Calculated properties

Crystal & System & Method & Remark & Result \\
\hline
vacuum-separated ZrO₂ (101) slab containing 8 cation layers and constructed from the monoclinic structure (space group P21/c) & 2 H₂O(ads) per side per cell, cell area 42 Å² & one-shot HSE06 on r²SCAN+rVV10 orbitals and geometries & not checked against measurements; sensitive to the arrangement of H; the k-mesh can miss a band edge & average bulk-based EA of the two surfaces 2.54 eV \\
substrate-free (010) film of beta-Ga₂O₃ (C2/m) made up of 9 cationic layers & pristine surface, indexed using lattice parameters 12.2, 3.0 and 5.8 Å & r²SCAN+rVV10 & not checked against measurements; the k-mesh can miss a band edge & average bulk-based EA of the two surfaces 5.47 eV \\
freestanding anatase-phase (I41/amd) TiO₂ nanosheet with (101) faces and 6 cation layers & unterminated 2×1 slab cell, 39 Å², 1 La replacing Ti with 1 H at interstitial sites, dopants in the middle of the slab & one-shot HSE06 on r²SCAN+rVV10 orbitals and geometries & not checked against measurements; one-shot gaps come out too wide in this compound; the k-mesh can miss a band edge & electron affinity Eea of the termination with the higher vacuum energy 4.09 eV; EEA on the low-vacuum-level side of the slab 3.97 eV; calculated electronic band gap (counting any surface states) 4.24 eV \\
a free-standing (100) film of 6 cation layers cut from cubic (fluorite, Fm-3m) CeO2 & with 1 × (3 O replaced by 2 N) on each face per 29 Å² cell & one-shot HSE06 on r²SCAN+rVV10 orbitals and geometries & not checked against measurements; one-shot gaps come out too wide in this compound; the k-mesh can miss a band edge & mean electron affinity of the two faces 1.65 eV; calculated electronic band gap (counting any surface states) 3.40 eV \\
vacuum-separated Hf₀.₅Zr₀.₅O₂ (100) slab containing 8 cation planes and constructed from the tetragonal structure (space group P42/nmc) & orientation referred to a 3.6 Å × 3.6 Å × 5.2 Å cell, cation planes alternately Hf and Zr, peroxide formed by adding 1 O per 37 Å² to each face & one-shot HSE06 on r²SCAN+rVV10 orbitals and geometries & not checked against measurements; it may have no barrier to the lower form; only metastable; the k-mesh can miss a band edge & bulk-referenced EA on the higher-vacuum-level side of the slab 1.71 eV; bulk-based EA of the surface with the lower E_vac 1.68 eV \\
a free-standing (011) film of 8 cation layers cut from monoclinic (P21/c) HfO2 & with 1 × (3 O replaced by 2 N) on each face per 37 Å² cell & r²SCAN+rVV10 & not checked against measurements; the k-mesh can miss a band edge & average bulk-based EA of the two surfaces 0.79 eV \\
free-standing TiO₂(001) thin film (rutile, P42/mnm, 10 cation layers) & 2×2 cell with per-face substitution 2 × (3 O ⟶ 2 N), 84 Å² cell area & one-shot HSE06 on r²SCAN+rVV10 orbitals and geometries & not checked against measurements; one-shot gaps come out too wide in this compound; the k-mesh can miss a band edge & bulk-referenced EA on the higher-vacuum-level side of the slab 3.18 eV; bulk-based EA of the surface with the lower E_vac 2.76 eV \\
a free-standing (110) film of 4 cation layers cut from rutile (P42/mnm) GeO2 & 2×1 cell, with 1 × (O replaced by 2 Cl) on each face per 36 Å² cell & one-shot HSE06 on r²SCAN+rVV10 orbitals and geometries & not checked against measurements; the k-mesh can miss a band edge & average bulk-based EA of the two surfaces 5.65 eV \\
unsupported (0001)-oriented slab of 4 cation layers from the P-3m1 hexagonal polymorph of La₂O₃ & each face carrying 2 additional O as peroxide per 53 Å² cell, 2 × 2 lateral supercell, indexing cell 3.9 × 3.9 × 6.1 Å & HSE06 on r²SCAN+rVV10 geometries & not checked against measurements; the k-mesh can miss a band edge & average bulk-based EA of the two surfaces 0.73 eV \\